- ordered GeSe0.25S0.75 (No. 2), C replacing Ge, chemically ordered alloy, 2i lattice site, coordination shell of 2 S and 1 Se with mean radius 2.47 Å: r2SCAN+rVV10 local magnetic moment on the C atom in charge state -1, within its PAW sphere 0.30 Bohr magnetons